First-principles data

Calculations on NaCl [Fm-3m] (in tension along [100], other stresses relaxed) with DFT-r2SCAN yield a Young's modulus (at small strain) of 56 GPa.
Calculations on barium fluoride (BaF2) [Fm-3m] (CaF2-type, under uniaxial tensile stress along [110]) with DFT-r2SCAN yield a Young's modulus (at small strain) of 68 GPa.
Calculations on SiC [P63mc] (wurtzite structure, in tension along [2-1-10], other stresses relaxed) with DFT-r2SCAN yield a Young's modulus (at small strain) of 512 GPa.
Calculations on iridium dioxide (IrO2) [P42/mnm] (rutile-type structure, uniaxial tension along [110], other stresses relaxed) with DFT-r2SCAN yield a Young's modulus (at small strain) of 472 GPa.